r2SCAN gives the Zr₃TaC₄ (210) surface (Pm3̄m, No. 221) (top layer ZrTaC₂, then Zr₂C₂) a work function of 3.40 eV.
r2SCAN gives the (001) surface of La2Ni3 (Cmce) (ending in La over 2 Ni) a work function of 2.10 eV.